Calculated properties

With BEEF-vdW on rescaled rev-vdW-DF2 geometries, we obtain for a layer of atomic O on the Cu(111) surface (5.9 O/nm²) (remark: the same calculation in rev-vdW-DF2 missed its lab check on pure metals) a mean adsorption energy per O atom (O taken from gaseous H2O minus H2, negative if exothermic) of 0.86 eV.
Calculations on a layer of atomic O on the Ru(0001) surface (5.2 O/nm²) with r²SCAN+rVV10 on rescaled rev-vdW-DF2 geometries (remark: the same calculation in rev-vdW-DF2 missed its lab check on pure metals) yield a mean adsorption energy per O atom (O taken from gaseous H2O minus H2, negative if exothermic) of -0.44 eV.
Calculations on a layer of atomic O on the Al/Sc-terminated Al3Sc(111) surface (10.3 O/nm²) with rev-vdW-DF2 (remark: this method missed its lab check on pure metals; the layer reconstructs the surface, and other reconstructions may be lower) yield a mean adsorption energy per O atom (O taken from gaseous H2O minus H2, negative if exothermic) of -2.30 eV.
Calculations on a layer of atomic O on the Ni/Si-terminated NiSi(111) surface (axes b < a < c, 5.2 O atoms/nm²) with r²SCAN+rVV10 on rescaled rev-vdW-DF2 geometries (remark: the same calculation in rev-vdW-DF2 missed its lab check on pure metals; the layer reconstructs the surface, and other reconstructions may be lower) yield a mean adsorption energy per O atom (O taken from gaseous H2O minus H2, negative if exothermic) of -1.24 eV.